## As substituting for Si at the Σ7 (321)[-111] symmetric tilt grain boundary in diamond-cubic Si, substituting for Si 0.2 Å from the boundary plane, charge +1, one solute atom per 1.66 nm²
DFT (r2SCAN) results
remark: not checked against measurements; no finite-size charge correction
segregation energy from a substitutional site in bulk Si (negative if bound): -0.13 eV